Task: estimate the r2SCAN+rVV10 result for Ba$_{6}$SbI$_{5}$ in C2/m.
Answer: average Ba Bader charge 1.20 e, average Sb Bader charge -2.03 e and average I Bader charge -1.04 e

Q: What does r²SCAN give for the Mn-Pt compound MnPt$_{5}$ in Cmmm?
A: The bulk modulus B is 239 GPa.

Q: What does r2SCAN+rVV10 shifted to the HSE06 gap give for CsAgBaCl$_{4}$ (cesium silver barium chloride) in P2$_{1}$/m?
A: The E$_{onset}$ (direct absorption, α = 1/μm) is 5.10 eV, the calculated absorption onset relative to the band gap is 0.38 eV, the E$_{onset}$ (direct absorption, α = 10/μm) is 6.20 eV, the direct absorption coefficient at 589 nm is 0.00 per μm and the ideal solar cell efficiency η (thickness L = 0.5 μm, direct absorption) is 0.0 %.

Q: What does r2SCAN+U+rVV10 give for CsRbCo$_{2}$Br$_{8}$ (cesium rubidium cobalt bromide) in P$\bar{1}$?
A: The mean Bader basin volume V$_{Bader}$ of Cs is 38.9 Å3, the mean Bader basin volume V$_{Bader}$ of Rb is 30.4 Å3, the mean Bader basin volume V$_{Bader}$ of Co is 12.6 Å3 and the mean Bader basin volume V$_{Bader}$ of Br is 40.9 Å3.